Q: What does r2SCAN meta-GGA give for Si on O's site in hexagonal La2O3 (P-3m1) (on the 2d site with 4 La + 3 O neighbours at a mean 2.60 Å)?
A: The minimum Si–La interatomic distance in charge state -2 is 2.67 Å and the displacement of Si from the lattice site in charge state -2 is 0.33 Å.